Calculated properties

Compound & System & Functional & Result \\
\hline
gaseous LaCl2(OtBu)⁺ & doublet, cation of: (tert-butoxo)dichlorolanthanum & ωB97X-D3(BJ) & La–Cl interatomic distance (central atom to ligand) 2.530 Å; lanthanum–oxygen distance 2.395 Å; angle subtended at La by two Cl atoms 112 degrees; minimum Cl-La-O angle 95 degrees; largest ∠Cl–La–O 100 degrees \\
gaseous LaCl3(NMe3) & name: trichloro(trimethylamine)lanthanum & ωB97X-D3(BJ) & La–Cl interatomic distance (central atom to ligand) 2.630 Å; lanthanum–nitrogen distance 2.549 Å; angle subtended at La by two Cl atoms 120 degrees; bond angle ∠(Cl–La–N) 93 degrees \\